{"formula": "Ti2GaC", "sg": "R3m", "case": "Al substituting for Ga, 14.3% Al", "xc": "r²SCAN+D3(BJ)", "average DOS within approximately ±0.4 eV of the Fermi level [states/eV per atom]": 0.374}
{"formula": "Ni5Ir3Si8", "sg": "Cm", "xc": "HSE12", "average DOS within approximately ±0.4 eV of the Fermi level [states/eV per atom]": 0.121}
{"formula": "TaMoS3Te", "sg": "Imm2", "case": "neutral Ta-on-Mo antisite, 24-atom cell", "xc": "DFT-r2SCAN", "remark": "doubtful: the cells may differ in a second way, such as a distortion that only some of them made, so their differences needn't come from the stated change", "average DOS within approximately ±0.4 eV of the Fermi level [states/eV per atom]": 0.346}
{"formula": "MnAsSe", "sg": "P2_1/c", "xc": "DFT-r2SCAN", "average DOS within approximately ±0.4 eV of the Fermi level [states/eV per atom]": 0.510, "near-EF spin polarization [%]": -45.68, "largest local magnetic moment (spin contribution) [μ_B]": 1.635}
{"formula": "SrIrBN", "sg": "P4/nmm", "case": "P substituting for N, 1 in 8", "xc": "mBEEF", "average DOS within approximately ±0.4 eV of the Fermi level [states/eV per atom]": 0.483}
{"formula": "Ir2Ta2La", "sg": "I4/mmm", "case": "Ir_Ta (q = 0) center, 25-atom supercell", "xc": "r²SCAN+SOC", "average DOS within approximately ±0.4 eV of the Fermi level [states/eV per atom]": 0.664}
{"formula": "Si8C7Ge", "sg": "Pmm2", "case": "N_C center (site 2 of 5), 1/14 substitution", "xc": "DFT-HSE06", "average DOS within approximately ±0.4 eV of the Fermi level [states/eV per atom]": 0.088}
{"formula": "CrNbN", "sg": "P4/nmm", "xc": "MS2", "average DOS within approximately ±0.4 eV of the Fermi level [states/eV per atom]": 0.373}